Simulation summary

Task: estimate the r2SCAN meta-GGA result for N diffusion in bulk bcc Ta (remark: this method missed its lab check).
Answer: energy of N in the substitutional position above its ground-state configuration there 2.77 eV and relative stability of the N interstitial (energy above the lowest-energy N state there) 0.00 eV